Calculated properties

Task: estimate the HSE result for interstitial O near the a-SiO2/a-InGaZnO4 interface (model 2) (4.0 Å from interface 2 in the amorphous InGaZnO4 layer, with 2 In and 1 Zn nearest neighbors at charge +1 versus 2 In and 1 Zn at charge -2) (remark: one site in one model; shallow levels aren't counted; the defect moves or rebonds away from this site).
Answer: equilibrium charge state for EF = E_VBM of a-InGaZnO4 1 e and stable charge state at the CBM of amorphous InGaZnO4 -2 e